Simulation summary

Calculations on conduction-band electrons in Th3P4-type Zr3N4 with r2SCAN with spin–orbit coupling (remark: The undoped crystal's own electrons and holes change the coefficient by 10 μV/K or more up to 10¹⁸ per cm³ at 900 K, and the second set's often at heavier doping and lower temperature too. Those values hang on the gap, and on giving electrons and holes the same relaxation time. r2SCAN usually makes a gap too narrow. HSE06 gives these bands a gap of 1.53 eV) yield a Seebeck coefficient at 900 K (doping 1e+18 per cm³) of -540 μV/K, a Seebeck coefficient at 900 K (doping 1e+19 per cm³) of -389 μV/K, a Seebeck coefficient at 900 K (doping 1e+20 per cm³) of -202 μV/K and a Seebeck coefficient at 900 K (doping 1e+21 per cm³) of -69 μV/K.
With HSE06 with spin–orbit coupling, we obtain for conduction-band electrons in Se6 Sn2 Te1 in C2/m, no. 12 a Seebeck coefficient at 900 K (doping 1e+18 per cm³) of -148 μV/K, a Seebeck coefficient at 900 K (doping 1e+19 per cm³) of -368 μV/K, a Seebeck coefficient at 900 K (doping 1e+20 per cm³) of -244 μV/K and a Seebeck coefficient at 900 K (doping 1e+21 per cm³) of -85 μV/K.
Calculations on conduction-band electrons in C2 Li1 N4 Y1 in Pbcn, no. 60 with r2SCAN with spin–orbit coupling yield a Seebeck coefficient at 900 K (doping 1e+18 per cm³) of -799 μV/K, a Seebeck coefficient at 900 K (doping 1e+19 per cm³) of -600 μV/K, a Seebeck coefficient at 900 K (doping 1e+20 per cm³) of -403 μV/K and a Seebeck coefficient at 900 K (doping 1e+21 per cm³) of -209 μV/K.
Calculations on p-type transport in Ag2 Ba1 S2 Se2 Si1 in C2, no. 5 with HSE06 with spin–orbit coupling yield a Seebeck coefficient at 900 K (doping 1e+18 per cm³) of 526 μV/K, a Seebeck coefficient at 900 K (doping 1e+19 per cm³) of 330 μV/K and a Seebeck coefficient at 900 K (doping 1e+20 per cm³) of 151 μV/K.
With r2SCAN with spin–orbit coupling, we obtain for electrons in ScInO3 in R-3 a Seebeck coefficient at 900 K (doping 1e+18 per cm³) of -542 μV/K, a Seebeck coefficient at 900 K (doping 1e+19 per cm³) of -345 μV/K and a Seebeck coefficient at 900 K (doping 1e+20 per cm³) of -163 μV/K.
With r2SCAN with spin–orbit coupling, we obtain for holes in Na2Te in Fm-3m a Seebeck coefficient at 900 K (doping 1e+18 per cm³) of 787 μV/K, a Seebeck coefficient at 900 K (doping 1e+19 per cm³) of 589 μV/K, a Seebeck coefficient at 900 K (doping 1e+20 per cm³) of 391 μV/K and a Seebeck coefficient at 900 K (doping 1e+21 per cm³) of 202 μV/K.
With HSE06 hybrid DFT, we obtain for electrons in DyBi2O4I in P4/mmm a Seebeck coefficient at 900 K (doping 1e+18 per cm³) of -461 μV/K, a Seebeck coefficient at 900 K (doping 1e+19 per cm³) of -267 μV/K and a Seebeck coefficient at 900 K (doping 1e+20 per cm³) of -104 μV/K.
Calculations on conduction-band electrons in O6 Sr3 W1 in P2_1/c, no. 14 with HSE06 with spin–orbit coupling yield a Seebeck coefficient at 900 K (doping 1e+18 per cm³) of -726 μV/K, a Seebeck coefficient at 900 K (doping 1e+19 per cm³) of -528 μV/K, a Seebeck coefficient at 900 K (doping 1e+20 per cm³) of -333 μV/K and a Seebeck coefficient at 900 K (doping 1e+21 per cm³) of -158 μV/K.
Calculations on conduction-band electrons in B2 Ba1 F8 in C2/m, no. 12 with HSE06 with spin–orbit coupling yield a Seebeck coefficient at 900 K (doping 1e+18 per cm³) of -649 μV/K, a Seebeck coefficient at 900 K (doping 1e+19 per cm³) of -451 μV/K, a Seebeck coefficient at 900 K (doping 1e+20 per cm³) of -260 μV/K and a Seebeck coefficient at 900 K (doping 1e+21 per cm³) of -111 μV/K.
Calculations on p-type transport in P3 Rh1 in Im-3, no. 204 with r2SCAN with spin–orbit coupling (remark: The undoped crystal's own electrons and holes change the coefficient by 10 μV/K or more up to 10²⁰ per cm³ at 300 K, up to 10²⁰ at 600 K and up to 10²⁰ at 900 K, and the second set's often at heavier doping and lower temperature too. Those values, of which some even have their sign reversed, hang on the overlap, and on giving electrons and holes the same relaxation time. r2SCAN can close a real gap. HSE06 gives these bands no gap) yield a Seebeck coefficient at 900 K (doping 1e+18 per cm³) of -13 μV/K, a Seebeck coefficient at 900 K (doping 1e+19 per cm³) of -11 μV/K and a Seebeck coefficient at 900 K (doping 1e+20 per cm³) of 10 μV/K.
With r2SCAN with spin–orbit coupling, we obtain for holes in Sr6SbP3 in P21/m (remark: The undoped crystal's own electrons and holes change the coefficient by 10 μV/K or more up to 10¹⁸ per cm³ at 900 K, and the second set's often at heavier doping and lower temperature too. Those values hang on the gap, and on giving electrons and holes the same relaxation time. r2SCAN usually makes a gap too narrow. HSE06 gives these bands a gap of 1.28 eV) a Seebeck coefficient at 900 K (doping 1e+18 per cm³) of 615 μV/K, a Seebeck coefficient at 900 K (doping 1e+19 per cm³) of 447 μV/K, a Seebeck coefficient at 900 K (doping 1e+20 per cm³) of 247 μV/K and a Seebeck coefficient at 900 K (doping 1e+21 per cm³) of 28 μV/K.
With r2SCAN with spin–orbit coupling, we obtain for conduction-band electrons in Ag2 Ge1 Mg1 O4 in I-4, no. 82 (remark: The undoped crystal's own electrons and holes change the coefficient by 10 μV/K or more up to 10¹⁸ per cm³ at 900 K, and the second set's often at heavier doping and lower temperature too. Those values hang on the gap, and on giving electrons and holes the same relaxation time. r2SCAN usually makes a gap too narrow. HSE06 gives these bands a gap of 1.93 eV) a Seebeck coefficient at 900 K (doping 1e+18 per cm³) of -369 μV/K, a Seebeck coefficient at 900 K (doping 1e+19 per cm³) of -289 μV/K and a Seebeck coefficient at 900 K (doping 1e+20 per cm³) of -124 μV/K.
Calculations on electrons in Sr4BiNTe in I4mm with r2SCAN with spin–orbit coupling (remark: The undoped crystal's own electrons and holes change the coefficient by 10 μV/K or more up to 10¹⁸ per cm³ at 900 K, and the second set's often at heavier doping and lower temperature too. Those values hang on the gap, and on giving electrons and holes the same relaxation time. r2SCAN usually makes a gap too narrow. HSE06 gives these bands a gap of 0.94 eV) yield a Seebeck coefficient at 900 K (doping 1e+18 per cm³) of -396 μV/K, a Seebeck coefficient at 900 K (doping 1e+19 per cm³) of -322 μV/K and a Seebeck coefficient at 900 K (doping 1e+20 per cm³) of -149 μV/K.
Calculations on p-type transport in Ba1 Ca2 Mg1 O8 Si2 in P-3, no. 147 with HSE06 with spin–orbit coupling (remark: The holes are so heavy that they may hop rather than move in bands, which the calculation assumes) yield a Seebeck coefficient at 900 K (doping 1e+18 per cm³) of 868 μV/K, a Seebeck coefficient at 900 K (doping 1e+19 per cm³) of 670 μV/K, a Seebeck coefficient at 900 K (doping 1e+20 per cm³) of 472 μV/K and a Seebeck coefficient at 900 K (doping 1e+21 per cm³) of 274 μV/K.
Calculations on conduction-band electrons in NbCoSn half-Heusler with r2SCAN with spin–orbit coupling (remark: The undoped crystal's own electrons and holes change the coefficient by 10 μV/K or more up to 10¹⁹ per cm³ at 900 K, and the second set's often at heavier doping and lower temperature too. Those values hang on the gap, and on giving electrons and holes the same relaxation time. HSE06 gives these bands a gap of 1.41 eV) yield a Seebeck coefficient at 900 K (doping 1e+18 per cm³) of -365 μV/K, a Seebeck coefficient at 900 K (doping 1e+19 per cm³) of -592 μV/K, a Seebeck coefficient at 900 K (doping 1e+20 per cm³) of -406 μV/K and a Seebeck coefficient at 900 K (doping 1e+21 per cm³) of -217 μV/K.
Calculations on conduction-band electrons in F4 Sn1 Sr1 in P4/nmm, no. 129 with HSE06 with spin–orbit coupling yield a Seebeck coefficient at 900 K (doping 1e+18 per cm³) of -669 μV/K, a Seebeck coefficient at 900 K (doping 1e+19 per cm³) of -470 μV/K, a Seebeck coefficient at 900 K (doping 1e+20 per cm³) of -272 μV/K and a Seebeck coefficient at 900 K (doping 1e+21 per cm³) of -85 μV/K.
With r2SCAN with spin–orbit coupling, we obtain for p-type transport in weberite Sr2Sb2O7 a Seebeck coefficient at 900 K (doping 1e+18 per cm³) of 777 μV/K, a Seebeck coefficient at 900 K (doping 1e+19 per cm³) of 578 μV/K, a Seebeck coefficient at 900 K (doping 1e+20 per cm³) of 380 μV/K and a Seebeck coefficient at 900 K (doping 1e+21 per cm³) of 185 μV/K.
With r2SCAN with spin–orbit coupling, we obtain for p-type transport in Li1 Nb3 O8 in C2/c, no. 15 a Seebeck coefficient at 900 K (doping 1e+18 per cm³) of 838 μV/K, a Seebeck coefficient at 900 K (doping 1e+19 per cm³) of 640 μV/K, a Seebeck coefficient at 900 K (doping 1e+20 per cm³) of 442 μV/K and a Seebeck coefficient at 900 K (doping 1e+21 per cm³) of 247 μV/K.
With HSE06 with spin–orbit coupling, we obtain for p-type transport in F12 Sb2 Sr1 in P-1, no. 2 (remark: The holes are so heavy that they may hop rather than move in bands, which the calculation assumes) a Seebeck coefficient at 900 K (doping 1e+18 per cm³) of 910 μV/K, a Seebeck coefficient at 900 K (doping 1e+19 per cm³) of 712 μV/K, a Seebeck coefficient at 900 K (doping 1e+20 per cm³) of 514 μV/K and a Seebeck coefficient at 900 K (doping 1e+21 per cm³) of 316 μV/K.
Calculations on conduction-band electrons in B9 Cs1 H14 in P-1, no. 2 with HSE06 with spin–orbit coupling yield a Seebeck coefficient at 900 K (doping 1e+18 per cm³) of -748 μV/K, a Seebeck coefficient at 900 K (doping 1e+19 per cm³) of -550 μV/K, a Seebeck coefficient at 900 K (doping 1e+20 per cm³) of -351 μV/K and a Seebeck coefficient at 900 K (doping 1e+21 per cm³) of -147 μV/K.
With HSE06 with spin–orbit coupling, we obtain for conduction-band electrons in Bi1 Ir1 Se1 in P2_13, no. 198 a Seebeck coefficient at 900 K (doping 1e+18 per cm³) of -498 μV/K, a Seebeck coefficient at 900 K (doping 1e+19 per cm³) of -516 μV/K, a Seebeck coefficient at 900 K (doping 1e+20 per cm³) of -327 μV/K and a Seebeck coefficient at 900 K (doping 1e+21 per cm³) of -163 μV/K.
Calculations on holes in La2O3 in R-3c with HSE06 with spin–orbit coupling yield a Seebeck coefficient at 900 K (doping 1e+18 per cm³) of 834 μV/K, a Seebeck coefficient at 900 K (doping 1e+19 per cm³) of 635 μV/K, a Seebeck coefficient at 900 K (doping 1e+20 per cm³) of 437 μV/K and a Seebeck coefficient at 900 K (doping 1e+21 per cm³) of 239 μV/K.
Calculations on conduction-band electrons in Al2 Ca1 F2 O8 Sr5 in Fmm2, no. 42 with r2SCAN with spin–orbit coupling yield a Seebeck coefficient at 900 K (doping 1e+18 per cm³) of -546 μV/K, a Seebeck coefficient at 900 K (doping 1e+19 per cm³) of -351 μV/K, a Seebeck coefficient at 900 K (doping 1e+20 per cm³) of -178 μV/K and a Seebeck coefficient at 900 K (doping 1e+21 per cm³) of -91 μV/K.
Calculations on conduction-band electrons in tetrarooseveltite (BiAsO4) with r2SCAN with spin–orbit coupling yield a Seebeck coefficient at 900 K (doping 1e+18 per cm³) of -717 μV/K, a Seebeck coefficient at 900 K (doping 1e+19 per cm³) of -519 μV/K, a Seebeck coefficient at 900 K (doping 1e+20 per cm³) of -322 μV/K and a Seebeck coefficient at 900 K (doping 1e+21 per cm³) of -140 μV/K.
Calculations on conduction-band electrons in K1 Na1 O4 S1 in P-3m1, no. 164 with HSE06 with spin–orbit coupling yield a Seebeck coefficient at 900 K (doping 1e+18 per cm³) of -556 μV/K, a Seebeck coefficient at 900 K (doping 1e+19 per cm³) of -360 μV/K and a Seebeck coefficient at 900 K (doping 1e+20 per cm³) of -174 μV/K.
Calculations on holes in BaZn(BO3)F in P-6 with r2SCAN with spin–orbit coupling yield a Seebeck coefficient at 900 K (doping 1e+18 per cm³) of 854 μV/K, a Seebeck coefficient at 900 K (doping 1e+19 per cm³) of 656 μV/K, a Seebeck coefficient at 900 K (doping 1e+20 per cm³) of 457 μV/K and a Seebeck coefficient at 900 K (doping 1e+21 per cm³) of 261 μV/K.
With HSE06 with spin–orbit coupling, we obtain for p-type transport in N-Nb2O5 (remark: The holes are so heavy that they may hop rather than move in bands, which the calculation assumes) a Seebeck coefficient at 900 K (doping 1e+18 per cm³) of 787 μV/K, a Seebeck coefficient at 900 K (doping 1e+19 per cm³) of 589 μV/K, a Seebeck coefficient at 900 K (doping 1e+20 per cm³) of 390 μV/K and a Seebeck coefficient at 900 K (doping 1e+21 per cm³) of 189 μV/K.
Calculations on p-type transport in Hf1 Mg6 S8 in Fm-3m, no. 225 with HSE06 with spin–orbit coupling yield a Seebeck coefficient at 900 K (doping 1e+18 per cm³) of 761 μV/K, a Seebeck coefficient at 900 K (doping 1e+19 per cm³) of 563 μV/K, a Seebeck coefficient at 900 K (doping 1e+20 per cm³) of 366 μV/K and a Seebeck coefficient at 900 K (doping 1e+21 per cm³) of 179 μV/K.
With r2SCAN with spin–orbit coupling, we obtain for conduction-band electrons in Bi2 Ca1 O6 in P4_2/mnm, no. 136 (remark: The undoped crystal's own electrons and holes change the coefficient by 10 μV/K or more up to 10¹⁸ per cm³ at 300 K, up to 10¹⁹ at 600 K and up to 10¹⁹ at 900 K, and the second set's often at heavier doping and lower temperature too. Those values hang on the gap, and on giving electrons and holes the same relaxation time. r2SCAN usually makes a gap too narrow. HSE06 gives these bands a gap of 0.99 eV) a Seebeck coefficient at 900 K (doping 1e+18 per cm³) of -122 μV/K, a Seebeck coefficient at 900 K (doping 1e+19 per cm³) of -126 μV/K and a Seebeck coefficient at 900 K (doping 1e+20 per cm³) of -110 μV/K.
Calculations on p-type transport in Ba7 F8 In2 Se6 in C2/m, no. 12 with HSE06 with spin–orbit coupling yield a Seebeck coefficient at 900 K (doping 1e+18 per cm³) of 694 μV/K, a Seebeck coefficient at 900 K (doping 1e+19 per cm³) of 496 μV/K, a Seebeck coefficient at 900 K (doping 1e+20 per cm³) of 301 μV/K and a Seebeck coefficient at 900 K (doping 1e+21 per cm³) of 134 μV/K.
With r2SCAN with spin–orbit coupling, we obtain for p-type transport in Ba1 Cu2 F8 in C2, no. 5 (remark: The undoped crystal's own electrons and holes change the coefficient by 10 μV/K or more up to 10¹⁹ per cm³ at 900 K, and the second set's often at heavier doping and lower temperature too. Those values hang on the gap, and on giving electrons and holes the same relaxation time. r2SCAN usually makes a gap too narrow. HSE06 gives these bands a gap of 3.42 eV; The holes are so heavy that they may hop rather than move in bands, which the calculation assumes) a Seebeck coefficient at 900 K (doping 1e+18 per cm³) of 430 μV/K, a Seebeck coefficient at 900 K (doping 1e+19 per cm³) of 616 μV/K, a Seebeck coefficient at 900 K (doping 1e+20 per cm³) of 434 μV/K and a Seebeck coefficient at 900 K (doping 1e+21 per cm³) of 232 μV/K.
With r2SCAN with spin–orbit coupling, we obtain for conduction-band electrons in In1 Mo3 Se3 in P6_3/m, no. 176 (remark: The undoped crystal's own electrons and holes change the coefficient by 10 μV/K or more up to 10²⁰ per cm³ at 300 K, up to 10²⁰ at 600 K and up to 10²¹ at 900 K, and the second set's often at heavier doping and lower temperature too. Those values, of which some even have their sign reversed, hang on the overlap, and on giving electrons and holes the same relaxation time. r2SCAN can close a real gap. HSE06 gives these bands no gap) a Seebeck coefficient at 900 K (doping 1e+18 per cm³) of -4 μV/K, a Seebeck coefficient at 900 K (doping 1e+19 per cm³) of -4 μV/K, a Seebeck coefficient at 900 K (doping 1e+20 per cm³) of -4 μV/K and a Seebeck coefficient at 900 K (doping 1e+21 per cm³) of -15 μV/K.